Computed values

DFT-r2SCAN predicts that Ti5WMn4 (space group P4/mmm) (remark: doubtful: the cells may be in different spin or electronic states, so their differences needn't come from the stated change) has an electronic DOS in a window of about ±0.4 eV centered on the Fermi energy of 1.173 states/eV per atom.